DFT results

NiH (Pm-3m) by r²SCAN → magnetic moment 0.14 μB per atom
orthorhombic V3CoB2 (vanadium cobalt boride) (No. 38) by r²SCAN → magnetic moment 0.02 μB per atom
cubic titanium trihydride (No. 225) by GGA-PBE → magnetic moment 0.00 μB per atom
CrNbVO6 (Pc) by r2SCAN+U → magnetic moment 0.44 μB per atom
monoclinic Er2Te4O11 (No. 15) by r²SCAN (remark: 4f moments left out) → magnetic moment 0.00 μB per atom
cubic Ta-Co-Be compound TaCo2Be (No. 225) by r²SCAN → magnetic moment 0.00 μB per atom
hexagonal NaBeAs (sodium beryllium arsenide) (No. 194) by r2SCAN+rVV10 → magnetic moment 0.00 μB per atom
monoclinic Na2ZnTiO4 (sodium zinc titanium oxide) (No. 7) by r²SCAN → magnetic moment 0.00 μB per atom
trigonal platinum dibismuthide (No. 157) by r²SCAN → magnetic moment 0.00 μB per atom
cubic vanadium pentoxide (No. 199) by GGA-PBE → magnetic moment 0.00 μB per atom
SrPt3P (P4/nmm) by r²SCAN → magnetic moment 0.00 μB per atom
triclinic RbScTiO4 (rubidium scandium titanium oxide) (No. 2) by r2SCAN+rVV10 → magnetic moment 0.00 μB per atom